Relaxed structures from a DFT study of interstitial N at the Si core of the basal 30° Shockley partial in SiC (P63mc)

They can include metastable forms and reference structures, such as a clean host or a free molecule. Learned potentials proposed many of the starting structures, and made any amorphous part.

The defect in the perfect supercell (C448NSi448, net moment 1 μB), relaxed in r2SCAN:
897
Lattice="18.6574 -20.1532 -1.5388 18.6574 20.1532 1.5388 0 0 12.3107" pbc="T T T"
Si 18.627 -20.112 -1.535
C 5.435 -3.173 -0.076
Si 17.762 -17.619 0.008
C 17.765 -15.728 0.005
Si 15.989 -15.11 0.004
Si 21.322 -15.113 0.003
C 15.99 -13.222 0.002
C 21.322 -13.224 0.003
Si 14.214 -12.594 0
Si 19.546 -12.593 0.003
Si 24.876 -12.595 0.001
C 14.215 -10.699 -0.002
C 19.546 -10.699 0.001
C 24.877 -10.7 0.001
Si 10.662 -10.079 -0.005
Si 15.992 -10.076 -0.001
Si 21.323 -10.076 0.001
Si 26.654 -10.077 0.001
C 10.663 -8.191 -0.006
C 15.993 -8.187 -0.002
C 21.323 -8.188 0
C 26.654 -8.189 0.002
Si 7.12 -7.572 -0.015
Si 12.44 -7.558 -0.005
Si 17.77 -7.557 -0.001
Si 23.1 -7.558 0.001
Si 28.43 -7.558 0.002
C 7.133 -5.68 -0.022
C 12.441 -5.663 -0.005
C 17.77 -5.662 -0.001
C 23.099 -5.663 0.001
C 28.43 -5.664 0.004
Si 5.365 -5.066 -0.03
Si 10.665 -5.041 -0.008
Si 15.993 -5.039 -0.003
Si 21.323 -5.04 0
Si 26.653 -5.04 0.003
Si 31.983 -5.039 0.005
C 10.665 -3.152 -0.007
C 15.993 -3.151 -0.003
C 21.322 -3.151 -0.001
C 26.651 -3.152 0.003
C 31.98 -3.15 0.007
Si 8.889 -2.521 -0.012
Si 14.217 -2.52 -0.005
Si 19.546 -2.521 -0.002
Si 24.875 -2.521 0.001
Si 30.204 -2.519 0.005
C 3.557 -0.678 0.004
C 8.885 -0.625 -0.005
C 14.216 -0.625 -0.004
C 19.545 -0.626 -0.002
C 24.875 -0.627 0
C 30.203 -0.625 0.004
C 35.524 -0.618 0.007
Si 5.329 -0.009 0
Si 21.322 -0.003 -0.001
Si 26.651 -0.003 0.002
Si 31.978 0.001 0.006
Si 20.432 -17.633 1.543
C 15.101 -15.734 1.544
C 20.433 -15.736 1.541
Si 18.656 -15.11 1.545
C 13.325 -13.225 1.539
C 18.657 -13.222 1.542
C 23.988 -13.225 1.54
Si 16.88 -12.592 1.541
Si 22.211 -12.594 1.541
C 11.55 -10.702 1.535
C 16.88 -10.698 1.539
C 22.211 -10.699 1.54
Si 13.326 -10.076 1.536
Si 18.657 -10.075 1.539
Si 23.988 -10.077 1.54
C 7.999 -8.194 1.531
C 13.327 -8.188 1.535
C 18.658 -8.187 1.538
C 23.988 -8.188 1.54
C 29.319 -8.189 1.541
Si 9.775 -7.559 1.532
Si 15.104 -7.557 1.536
Si 20.435 -7.557 1.539
Si 25.765 -7.558 1.54
C 9.775 -5.664 1.531
C 15.105 -5.662 1.536
C 20.435 -5.663 1.539
C 25.765 -5.663 1.541
C 31.095 -5.662 1.544
Si 7.997 -5.042 1.526
Si 13.328 -5.039 1.534
Si 18.658 -5.039 1.538
Si 23.988 -5.04 1.54
Si 29.318 -5.039 1.543
C 7.989 -3.151 1.529
C 13.328 -3.151 1.534
C 18.658 -3.151 1.537
C 23.987 -3.152 1.54
C 29.316 -3.151 1.543
Si 6.207 -2.513 1.514
Si 11.551 -2.52 1.532
Si 16.881 -2.52 1.536
Si 22.21 -2.521 1.538
Si 27.539 -2.52 1.542
Si 32.865 -2.517 1.546
C 6.213 -0.618 1.543
C 11.551 -0.625 1.534
C 16.881 -0.626 1.536
C 22.21 -0.627 1.538
C 27.539 -0.626 1.541
C 32.863 -0.622 1.547
Si 7.994 0 1.535
Si 13.327 -0.001 1.535
Si 18.657 -0.003 1.537
Si 23.987 -0.003 1.539
Si 29.315 -0.001 1.543
C 2.662 1.857 1.545
C 7.996 1.889 1.538
C 13.327 1.887 1.536
C 18.657 1.885 1.537
C 23.987 1.885 1.538
C 29.316 1.887 1.542
C 34.644 1.894 1.547
Si 4.433 2.512 1.541
Si 9.773 2.519 1.536
Si 15.103 2.518 1.536
Si 20.434 2.515 1.537
Si 25.764 2.515 1.539
Si 31.093 2.52 1.544
C 4.439 4.412 1.54
C 9.773 4.414 1.537
C 15.103 4.412 1.537
C 20.434 4.409 1.536
C 25.765 4.41 1.538
C 31.094 4.414 1.542
Si 7.997 5.04 1.538
Si 13.327 5.037 1.537
Si 18.657 5.033 1.536
Si 23.988 5.031 1.536
Si 29.318 5.036 1.54
C 7.997 6.928 1.538
C 13.327 6.926 1.538
C 18.656 6.921 1.536
C 23.989 6.918 1.534
C 29.319 6.925 1.537
Si 22.212 7.546 1.534
Si 11.55 7.557 1.539
Si 16.878 7.551 1.537
Si 27.542 7.553 1.535
C 16.876 9.443 1.538
C 22.214 9.439 1.53
C 27.543 9.448 1.533
C 11.55 9.452 1.54
Si 13.327 10.075 1.539
Si 18.652 10.059 1.535
Si 23.995 10.053 1.524
C 18.648 11.94 1.535
C 24.003 11.933 1.514
C 13.327 11.964 1.541
Si 20.426 12.539 1.502
Si 15.104 12.596 1.541
C 20.422 14.403 1.472
C 15.104 14.491 1.544
Si 18.616 -20.102 1.572
C 18.641 -18.23 1.562
C 0.793 -0.524 1.562
Si 2.646 -0.078 1.57
Si 34.638 0.006 1.551
Si 18.677 15.109 1.55
C 18.705 17.015 1.593
Si 16.888 17.639 1.556
C 21.58 16.653 2.665
C 5.263 -3.137 3.044
C 23.163 14.401 3.046
Si 21.372 14.906 2.992
Si 17.759 -17.613 3.096
C 17.764 -15.724 3.089
Si 15.987 -15.108 3.084
Si 21.32 -15.111 3.082
C 15.989 -13.221 3.08
C 21.321 -13.223 3.08
Si 14.213 -12.593 3.078
Si 19.545 -12.591 3.08
Si 24.876 -12.594 3.079
C 14.215 -10.699 3.075
C 19.546 -10.698 3.079
C 24.877 -10.7 3.079
Si 10.662 -10.078 3.073
Si 15.992 -10.075 3.077
Si 21.323 -10.076 3.079
Si 26.654 -10.077 3.079
C 10.663 -8.189 3.071
C 15.993 -8.187 3.075
C 21.323 -8.188 3.078
C 26.654 -8.188 3.079
Si 7.108 -7.561 3.068
Si 12.439 -7.557 3.073
Si 17.77 -7.557 3.077
Si 23.1 -7.557 3.079
Si 28.43 -7.558 3.08
C 7.1 -5.659 3.065
C 12.439 -5.663 3.072
C 17.77 -5.662 3.076
C 23.1 -5.663 3.079
C 28.43 -5.663 3.081
Si 5.313 -5.045 3.053
Si 10.662 -5.039 3.07
Si 15.993 -5.039 3.075
Si 21.323 -5.04 3.077
Si 26.653 -5.04 3.08
Si 31.983 -5.038 3.083
C 10.661 -3.15 3.069
C 15.993 -3.151 3.074
C 21.323 -3.151 3.077
C 26.652 -3.152 3.08
C 31.978 -3.149 3.086
Si 8.882 -2.519 3.064
Si 14.217 -2.519 3.072
Si 19.546 -2.52 3.076
Si 24.875 -2.521 3.079
Si 30.202 -2.519 3.083
C 8.885 -0.624 3.072
C 14.216 -0.625 3.073
C 19.545 -0.626 3.075
C 24.875 -0.627 3.078
C 30.201 -0.624 3.083
C 35.509 -0.613 3.102
Si 5.347 0.039 3.095
Si 10.662 -0.001 3.072
Si 15.992 -0.002 3.074
Si 21.322 -0.003 3.076
Si 26.651 -0.003 3.08
Si 31.976 0.001 3.086
C 5.341 1.915 3.081
C 10.662 1.888 3.075
C 15.992 1.887 3.075
C 21.322 1.885 3.076
C 26.652 1.886 3.079
C 31.98 1.89 3.084
Si 7.113 2.532 3.077
Si 12.438 2.519 3.075
Si 17.768 2.516 3.075
Si 23.099 2.515 3.077
Si 28.428 2.517 3.08
Si 33.756 2.525 3.086
C 7.111 4.423 3.078
C 12.438 4.414 3.076
C 17.768 4.411 3.075
C 23.099 4.409 3.075
C 28.43 4.412 3.079
Si 5.33 5.039 3.078
Si 10.662 5.038 3.076
Si 15.991 5.035 3.076
Si 21.322 5.031 3.075
Si 26.653 5.033 3.077
Si 31.982 5.04 3.081
C 10.662 6.927 3.078
C 15.991 6.923 3.077
C 21.323 6.919 3.073
C 26.654 6.921 3.075
Si 19.546 7.55 3.075
Si 24.878 7.548 3.073
Si 8.885 7.558 3.078
Si 14.215 7.556 3.077
Si 30.206 7.557 3.076
C 19.546 9.443 3.074
C 24.879 9.441 3.071
C 8.885 9.453 3.079
C 14.215 9.451 3.078
Si 10.662 10.076 3.079
Si 15.992 10.074 3.077
Si 21.324 10.061 3.071
Si 26.655 10.07 3.072
C 15.993 11.964 3.078
C 21.329 11.951 3.062
Si 23.134 12.537 3.061
Si 12.438 12.596 3.08
Si 17.771 12.591 3.075
C 17.772 14.49 3.078
Si 15.993 15.117 3.083
C 15.985 17.008 3.091
C 3.584 -0.527 3.163
Si 19.378 17.776 3.195
Si 3.532 -2.379 3.255
N 21.034 17.575 3.549
Si 18.65 -20.144 4.633
C 18.65 -18.254 4.63
Si 20.425 -17.614 4.633
C 15.1 -15.734 4.623
C 20.429 -15.724 4.626
Si 18.653 -15.104 4.625
C 13.325 -13.225 4.617
C 18.656 -13.218 4.621
C 23.988 -13.223 4.619
Si 16.879 -12.591 4.619
Si 22.211 -12.593 4.619
C 11.55 -10.701 4.612
C 16.88 -10.697 4.616
C 22.211 -10.699 4.618
Si 13.327 -10.076 4.614
Si 18.658 -10.075 4.617
Si 23.988 -10.077 4.618
C 7.998 -8.19 4.607
C 13.328 -8.188 4.612
C 18.658 -8.187 4.616
C 23.988 -8.188 4.618
C 29.319 -8.188 4.619
Si 9.774 -7.558 4.609
Si 15.104 -7.557 4.614
Si 20.435 -7.557 4.617
Si 25.765 -7.558 4.618
C 9.772 -5.663 4.607
C 15.105 -5.662 4.613
C 20.435 -5.663 4.616
C 25.765 -5.663 4.619
C 31.095 -5.662 4.622
Si 7.993 -5.04 4.603
Si 13.328 -5.039 4.611
Si 18.658 -5.039 4.615
Si 23.988 -5.04 4.618
Si 29.317 -5.039 4.621
C 7.986 -3.15 4.598
C 13.328 -3.15 4.61
C 18.658 -3.151 4.614
C 23.987 -3.152 4.617
C 29.315 -3.151 4.622
Si 6.208 -2.515 4.597
Si 11.551 -2.519 4.607
Si 16.882 -2.52 4.613
Si 22.211 -2.521 4.616
Si 27.539 -2.52 4.62
Si 32.85 -2.517 4.636
C 0.882 -0.603 4.629
C 6.226 -0.619 4.62
C 11.551 -0.624 4.61
C 16.881 -0.625 4.613
C 22.21 -0.627 4.615
C 27.538 -0.626 4.619
C 32.858 -0.621 4.63
Si 8.001 0.002 4.614
Si 13.328 -0.001 4.612
Si 18.657 -0.003 4.614
Si 23.987 -0.003 4.617
Si 29.314 -0.001 4.622
Si 34.631 0.009 4.636
C 2.656 1.922 4.639
C 7.998 1.891 4.615
C 13.327 1.888 4.614
C 18.657 1.886 4.614
C 23.987 1.885 4.616
C 29.316 1.887 4.62
C 34.641 1.898 4.63
Si 4.441 2.533 4.622
Si 9.774 2.521 4.615
Si 15.104 2.518 4.614
Si 20.433 2.515 4.615
Si 25.764 2.516 4.617
Si 31.092 2.52 4.622
C 4.442 4.423 4.62
C 9.774 4.415 4.616
C 15.103 4.412 4.615
C 20.433 4.41 4.614
C 25.764 4.41 4.616
C 31.094 4.415 4.62
Si 7.997 5.042 4.617
Si 13.327 5.037 4.615
Si 18.657 5.034 4.614
Si 23.988 5.032 4.614
Si 29.317 5.037 4.618
C 7.997 6.929 4.618
C 13.327 6.926 4.616
C 18.657 6.922 4.614
C 23.989 6.92 4.613
C 29.318 6.925 4.615
Si 22.211 7.549 4.612
Si 11.55 7.558 4.617
Si 16.88 7.555 4.615
Si 27.542 7.554 4.614
C 22.213 9.442 4.611
C 27.543 9.448 4.611
C 11.55 9.452 4.617
C 16.881 9.45 4.615
Si 13.327 10.076 4.617
Si 18.659 10.072 4.613
Si 23.993 10.057 4.614
C 23.997 11.938 4.615
C 13.327 11.965 4.618
C 18.659 11.963 4.613
Si 15.104 12.596 4.618
Si 20.436 12.589 4.607
C 15.104 14.492 4.621
C 20.445 14.503 4.586
Si 18.654 15.127 4.611
Si 2.659 0.05 4.661
C 18.575 17.016 4.68
Si 16.825 17.643 4.66
Si 10.663 -10.078 6.15
C 10.663 -8.19 6.148
Si 7.109 -7.559 6.145
C 7.108 -5.663 6.143
C 12.44 -5.663 6.149
Si 5.331 -5.038 6.139
Si 10.663 -5.039 6.145
C 10.662 -3.15 6.142
C 5.33 -3.146 6.142
Si 8.885 -2.518 6.139
Si 14.219 -2.519 6.148
C 8.889 -0.624 6.15
Si 21.324 10.07 6.147
Si 26.655 10.072 6.149
C 21.324 11.961 6.144
Si 23.101 12.589 6.142
C 23.098 14.488 6.139
Si 21.327 15.126 6.141
Si 17.763 -17.627 6.167
C 17.765 -15.733 6.163
Si 15.989 -15.111 6.161
Si 21.321 -15.109 6.163
C 15.991 -13.223 6.158
C 21.323 -13.222 6.16
Si 14.214 -12.594 6.156
Si 19.546 -12.59 6.159
Si 24.877 -12.594 6.158
C 14.215 -10.7 6.153
C 19.546 -10.697 6.156
C 24.877 -10.7 6.157
Si 15.992 -10.075 6.154
Si 21.323 -10.075 6.157
Si 26.654 -10.077 6.157
C 15.993 -8.187 6.153
C 21.323 -8.187 6.156
C 26.654 -8.188 6.157
Si 12.44 -7.557 6.15
Si 17.77 -7.557 6.154
Si 23.1 -7.557 6.156
Si 28.43 -7.558 6.158
C 17.77 -5.662 6.154
C 23.1 -5.663 6.156
C 28.43 -5.663 6.159
Si 15.994 -5.039 6.152
Si 21.323 -5.04 6.155
Si 26.653 -5.04 6.158
Si 31.981 -5.039 6.163
C 15.994 -3.151 6.151
C 21.323 -3.151 6.155
C 26.651 -3.152 6.159
C 31.971 -3.15 6.171
Si 3.55 -2.512 6.189
Si 19.546 -2.521 6.153
Si 24.875 -2.521 6.157
Si 30.198 -2.519 6.165
C 3.552 -0.614 6.181
C 14.217 -0.625 6.15
C 19.545 -0.626 6.153
C 24.874 -0.627 6.156
C 30.199 -0.624 6.162
C 35.53 -0.619 6.169
Si 5.332 0.005 6.159
Si 10.665 0 6.15
Si 15.993 -0.002 6.152
Si 21.322 -0.003 6.154
Si 26.65 -0.003 6.158
Si 31.974 0.002 6.166
C 5.33 1.894 6.157
C 10.663 1.889 6.153
C 15.992 1.887 6.153
C 21.322 1.885 6.154
C 26.651 1.886 6.157
C 31.978 1.891 6.163
Si 7.108 2.522 6.154
Si 12.439 2.519 6.153
Si 17.769 2.517 6.153
Si 23.098 2.515 6.154
Si 28.428 2.518 6.158
Si 33.754 2.525 6.166
C 7.107 4.417 6.155
C 12.438 4.414 6.154
C 17.768 4.411 6.153
C 23.099 4.409 6.153
C 28.429 4.412 6.156
Si 5.33 5.042 6.158
Si 10.662 5.038 6.155
Si 15.992 5.036 6.153
Si 21.322 5.032 6.152
Si 26.653 5.033 6.154
Si 31.981 5.04 6.159
C 10.662 6.927 6.155
C 15.992 6.925 6.154
C 21.322 6.92 6.151
C 26.654 6.921 6.152
Si 24.878 7.549 6.152
Si 8.885 7.559 6.157
Si 14.215 7.557 6.154
Si 19.546 7.553 6.152
Si 30.206 7.557 6.154
C 19.546 9.449 6.152
C 24.881 9.441 6.152
C 8.885 9.453 6.157
C 14.216 9.452 6.155
Si 10.662 10.076 6.157
Si 15.993 10.075 6.155
C 15.993 11.965 6.156
Si 12.438 12.596 6.158
Si 17.77 12.597 6.154
C 17.771 14.493 6.154
Si 15.988 15.116 6.163
C 15.957 17.004 6.188
C 21.309 17.013 6.231
Si 19.523 17.649 6.192
Si 18.655 -20.149 7.709
C 18.653 -18.26 7.704
Si 20.432 -17.631 7.706
C 15.1 -15.736 7.699
C 20.432 -15.736 7.702
Si 18.655 -15.109 7.699
C 13.326 -13.225 7.695
C 18.657 -13.221 7.697
C 23.988 -13.226 7.696
Si 16.88 -12.592 7.696
Si 22.211 -12.593 7.698
C 11.551 -10.702 7.689
C 16.881 -10.698 7.694
C 22.212 -10.699 7.696
Si 13.327 -10.077 7.691
Si 18.658 -10.075 7.695
Si 23.988 -10.077 7.696
C 7.999 -8.192 7.683
C 13.329 -8.189 7.689
C 18.658 -8.187 7.694
C 23.988 -8.188 7.696
C 29.319 -8.189 7.696
Si 9.776 -7.559 7.686
Si 15.105 -7.557 7.691
Si 20.435 -7.557 7.694
Si 25.765 -7.558 7.696
C 9.777 -5.665 7.684
C 15.106 -5.663 7.69
C 20.435 -5.663 7.694
C 25.765 -5.663 7.697
C 31.095 -5.664 7.701
Si 8.002 -5.04 7.68
Si 13.331 -5.039 7.687
Si 18.658 -5.039 7.693
Si 23.988 -5.04 7.696
Si 29.317 -5.04 7.699
C 8.007 -3.151 7.677
C 13.332 -3.151 7.685
C 18.658 -3.151 7.692
C 23.987 -3.152 7.695
C 29.314 -3.151 7.703
Si 6.232 -2.519 7.674
Si 11.558 -2.519 7.681
Si 16.881 -2.52 7.691
Si 22.21 -2.521 7.694
Si 27.538 -2.521 7.699
Si 32.866 -2.518 7.707
C 0.886 -0.62 7.709
C 6.225 -0.623 7.691
C 11.554 -0.624 7.688
C 16.881 -0.626 7.691
C 22.21 -0.627 7.693
C 27.538 -0.626 7.697
C 32.867 -0.623 7.703
Si 2.663 0.009 7.711
Si 8.001 0.001 7.689
Si 13.329 -0.001 7.689
Si 18.657 -0.003 7.692
Si 23.986 -0.003 7.694
Si 29.313 -0.001 7.7
Si 34.644 0.004 7.707
C 2.661 1.897 7.705
C 7.997 1.89 7.692
C 13.328 1.888 7.691
C 18.657 1.885 7.692
C 23.987 1.885 7.694
C 29.315 1.887 7.698
C 34.644 1.893 7.704
Si 4.44 2.523 7.698
Si 9.774 2.52 7.692
Si 15.104 2.518 7.692
Si 20.433 2.515 7.692
Si 25.763 2.516 7.695
Si 31.09 2.521 7.7
C 4.441 4.418 7.696
C 9.773 4.415 7.693
C 15.104 4.413 7.692
C 20.433 4.409 7.691
C 25.764 4.41 7.693
C 31.093 4.415 7.698
Si 7.996 5.039 7.694
Si 13.327 5.037 7.693
Si 18.657 5.034 7.691
Si 23.987 5.032 7.692
Si 29.317 5.037 7.695
C 7.996 6.927 7.695
C 13.327 6.926 7.693
C 18.657 6.923 7.691
C 23.988 6.92 7.69
C 29.318 6.925 7.693
Si 11.55 7.557 7.694
Si 16.88 7.556 7.692
Si 22.212 7.551 7.688
Si 27.542 7.555 7.69
C 22.213 9.446 7.685
C 27.544 9.449 7.687
C 11.55 9.452 7.695
C 16.881 9.451 7.693
Si 13.327 10.075 7.695
Si 18.658 10.074 7.691
Si 23.99 10.07 7.686
C 13.327 11.964 7.696
C 18.658 11.963 7.691
C 23.99 11.96 7.682
Si 15.103 12.595 7.697
Si 20.434 12.594 7.683
C 15.102 14.489 7.701
C 20.432 14.489 7.675
Si 18.655 15.116 7.696
C 18.641 17.007 7.721
Si 16.866 17.638 7.715
Si 17.762 -17.618 9.236
C 17.764 -15.728 9.235
Si 15.988 -15.109 9.237
Si 21.322 -15.115 9.239
C 15.99 -13.222 9.235
C 21.323 -13.225 9.236
Si 14.214 -12.593 9.233
Si 19.546 -12.593 9.236
Si 24.876 -12.596 9.235
C 14.215 -10.699 9.231
C 19.546 -10.699 9.234
C 24.877 -10.701 9.235
Si 10.663 -10.08 9.227
Si 15.992 -10.076 9.232
Si 21.323 -10.076 9.235
Si 26.654 -10.077 9.234
C 10.666 -8.191 9.224
C 15.993 -8.188 9.231
C 21.323 -8.188 9.234
C 26.653 -8.189 9.235
Si 7.112 -7.563 9.221
Si 12.442 -7.559 9.227
Si 17.77 -7.557 9.232
Si 23.1 -7.557 9.234
Si 28.43 -7.558 9.236
C 7.115 -5.667 9.218
C 12.445 -5.664 9.226
C 17.77 -5.662 9.231
C 23.1 -5.663 9.234
C 28.429 -5.664 9.237
Si 5.339 -5.043 9.213
Si 10.671 -5.041 9.221
Si 15.993 -5.039 9.23
Si 21.323 -5.04 9.233
Si 26.652 -5.04 9.236
Si 31.984 -5.039 9.24
C 5.347 -3.152 9.204
C 10.678 -3.152 9.217
C 15.993 -3.151 9.229
C 21.322 -3.151 9.232
C 26.651 -3.152 9.237
C 31.983 -3.151 9.245
Si 3.564 -2.521 9.185
Si 8.909 -2.52 9.21
Si 14.217 -2.52 9.227
Si 19.546 -2.521 9.231
Si 24.874 -2.521 9.235
Si 30.204 -2.52 9.241
C 3.556 -0.625 9.239
C 8.891 -0.624 9.225
C 14.216 -0.625 9.229
C 19.545 -0.626 9.231
C 24.874 -0.627 9.234
C 30.202 -0.625 9.238
C 35.535 -0.622 9.245
Si 5.334 0 9.231
Si 10.666 0 9.227
Si 15.993 -0.002 9.23
Si 21.322 -0.003 9.232
Si 26.65 -0.003 9.235
Si 31.978 0.001 9.24
C 5.331 1.889 9.234
C 10.663 1.889 9.23
C 15.992 1.886 9.23
C 21.322 1.885 9.231
C 26.651 1.886 9.234
C 31.979 1.889 9.239
Si 7.108 2.52 9.232
Si 12.439 2.519 9.23
Si 17.768 2.517 9.23
Si 23.098 2.515 9.232
Si 28.427 2.518 9.236
Si 33.755 2.523 9.241
C 7.107 4.415 9.233
C 12.438 4.414 9.231
C 17.768 4.411 9.23
C 23.098 4.408 9.23
C 28.429 4.412 9.234
Si 5.33 5.039 9.236
Si 10.661 5.038 9.232
Si 15.992 5.036 9.231
Si 21.322 5.032 9.229
Si 26.652 5.034 9.232
Si 31.981 5.039 9.236
C 10.662 6.926 9.233
C 15.992 6.925 9.231
C 21.322 6.92 9.227
C 26.654 6.922 9.229
Si 8.884 7.557 9.234
Si 14.215 7.557 9.232
Si 19.546 7.553 9.229
Si 24.877 7.551 9.227
Si 30.207 7.557 9.231
C 19.546 9.448 9.229
C 24.879 9.446 9.223
C 8.885 9.452 9.234
C 14.215 9.451 9.233
Si 10.661 10.076 9.234
Si 15.992 10.074 9.233
Si 21.325 10.068 9.223
Si 26.656 10.072 9.225
C 15.992 11.963 9.234
C 21.325 11.957 9.218
Si 12.438 12.595 9.236
Si 17.769 12.594 9.232
Si 23.102 12.591 9.22
C 17.768 14.49 9.236
C 23.101 14.487 9.216
Si 15.99 15.115 9.24
Si 21.322 15.11 9.214
C 21.317 16.999 9.226
C 15.985 17.004 9.252
Si 19.542 17.637 9.252
C 8.039 -3.156 10.74
Si 6.279 -2.524 10.722
C 20.433 14.474 10.744
C 18.645 -18.236 10.771
Si 20.435 -17.639 10.785
C 15.101 -15.735 10.776
C 20.434 -15.74 10.778
Si 18.656 -15.112 10.776
C 13.326 -13.225 10.772
C 18.657 -13.224 10.774
C 23.988 -13.227 10.774
Si 16.88 -12.593 10.774
Si 22.211 -12.595 10.774
C 11.55 -10.702 10.767
C 16.881 -10.699 10.771
C 22.212 -10.7 10.773
Si 13.327 -10.077 10.769
Si 18.658 -10.076 10.772
Si 23.988 -10.077 10.773
C 8.004 -8.198 10.757
C 13.328 -8.189 10.768
C 18.658 -8.187 10.771
C 23.988 -8.188 10.773
C 29.319 -8.189 10.774
Si 9.78 -7.562 10.762
Si 15.105 -7.557 10.769
Si 20.435 -7.557 10.772
Si 25.765 -7.558 10.774
C 9.786 -5.668 10.759
C 15.105 -5.663 10.769
C 20.434 -5.663 10.772
C 25.764 -5.664 10.774
C 31.095 -5.663 10.777
Si 8.015 -5.045 10.752
Si 13.329 -5.04 10.767
Si 18.658 -5.039 10.771
Si 23.988 -5.04 10.773
Si 29.318 -5.04 10.776
C 13.33 -3.151 10.767
C 18.657 -3.151 10.77
C 23.987 -3.152 10.773
C 29.316 -3.151 10.777
Si 11.554 -2.52 10.764
Si 16.881 -2.52 10.769
Si 22.21 -2.521 10.772
Si 27.539 -2.521 10.775
Si 32.873 -2.518 10.784
C 0.885 -0.616 10.792
C 6.228 -0.628 10.765
C 11.551 -0.625 10.767
C 16.88 -0.626 10.769
C 22.21 -0.627 10.771
C 27.539 -0.626 10.774
C 32.866 -0.623 10.778
Si 2.666 -0.008 10.786
Si 8.001 0.001 10.765
Si 13.328 -0.001 10.768
Si 18.657 -0.003 10.77
Si 23.986 -0.003 10.772
Si 29.315 -0.001 10.776
Si 34.64 0.003 10.779
C 2.666 1.883 10.782
C 7.997 1.889 10.77
C 13.327 1.887 10.769
C 18.657 1.885 10.77
C 23.987 1.884 10.771
C 29.316 1.887 10.775
C 34.644 1.893 10.778
Si 4.441 2.517 10.775
Si 9.774 2.52 10.77
Si 15.104 2.518 10.769
Si 20.433 2.515 10.77
Si 25.763 2.516 10.772
Si 31.092 2.52 10.777
C 4.441 4.413 10.774
C 9.773 4.414 10.771
C 15.103 4.412 10.769
C 20.433 4.409 10.768
C 25.765 4.41 10.771
C 31.094 4.414 10.775
Si 7.995 5.037 10.772
Si 13.327 5.037 10.77
Si 18.657 5.033 10.769
Si 23.988 5.031 10.769
Si 29.317 5.036 10.773
C 7.996 6.926 10.773
C 13.327 6.926 10.771
C 18.657 6.921 10.768
C 23.989 6.918 10.766
C 29.319 6.925 10.77
Si 22.213 7.547 10.764
Si 11.55 7.557 10.772
Si 16.88 7.554 10.77
Si 27.543 7.553 10.767
C 16.88 9.449 10.771
C 22.215 9.438 10.759
C 27.545 9.447 10.763
C 11.55 9.452 10.773
Si 13.327 10.075 10.772
Si 18.657 10.07 10.769
Si 23.991 10.066 10.761
C 13.327 11.964 10.774
C 18.657 11.959 10.769
C 23.993 11.956 10.756
Si 15.104 12.595 10.774
Si 20.435 12.582 10.755
C 15.104 14.491 10.779
Si 18.66 15.113 10.775
C 18.659 17.004 10.796
Si 16.881 17.635 10.787
Si 3.685 -2.565 12.107
C 21.333 16.982 12.21
Si 10.662 -0.001 12.306
Si 15.992 -0.002 12.308
C 5.327 1.881 12.311
C 10.662 1.887 12.308
C 15.992 1.886 12.308
C 21.322 1.885 12.309
C 26.652 1.885 12.312
C 31.98 1.89 12.316
Si 7.105 2.517 12.31
Si 12.438 2.518 12.308
Si 17.768 2.516 12.308
Si 23.099 2.515 12.31
Si 28.428 2.517 12.313
Si 33.757 2.523 12.317
C 7.106 4.413 12.311
C 12.438 4.413 12.309
C 17.768 4.41 12.308
C 23.099 4.408 12.308
C 28.43 4.412 12.312
Si 5.329 5.036 12.313
Si 10.662 5.038 12.309
Si 15.991 5.035 12.308
Si 21.322 5.031 12.307
Si 26.653 5.033 12.31
Si 31.982 5.039 12.313
C 10.662 6.927 12.31
C 15.991 6.923 12.308
C 21.323 6.919 12.305
C 26.655 6.92 12.307
Si 19.545 7.549 12.306
Si 24.878 7.547 12.303
Si 8.885 7.558 12.311
Si 14.215 7.556 12.31
Si 30.207 7.557 12.309
C 19.546 9.442 12.306
C 24.882 9.438 12.297
C 8.885 9.453 12.312
C 14.215 9.451 12.311
Si 10.662 10.076 12.312
Si 15.992 10.074 12.31
Si 21.328 10.054 12.296
Si 26.657 10.068 12.301
C 21.331 11.934 12.285
C 15.992 11.964 12.311
Si 12.438 12.595 12.313
Si 17.77 12.593 12.311
Si 23.105 12.577 12.295
C 17.774 14.495 12.319
C 23.108 14.476 12.29
Si 15.996 15.114 12.319
Si 21.326 15.088 12.272
C 16 17.003 12.329
Si 19.567 17.642 12.329
